At the HISS level, Cl on O's site in amorphous InGaZnO4 (at an O site originally bonded to Zn at 1.97 Å, Ga at 2.01 Å, In at 2.11 Å, In at 2.54 Å) (remark: a learned potential made the glass; not checked against measurements; one site in one model) shows a Fermi level, counted upwards from the conduction band minimum, at which the ion takes two electrons and parts into a neutral O vacancy and a distant ion (charge +1) of -0.06 eV.